orthorhombic SnVO4 [Cmmm, orthorhombic] | r2SCAN+U with independent particles and r2SCAN+U's gap, where absorption reaches 1 per μm (remark: by direct transitions alone, 0.14 eV above the indirect gap) | optical absorption edge taken at α = 1 μm⁻¹: 1.29 eV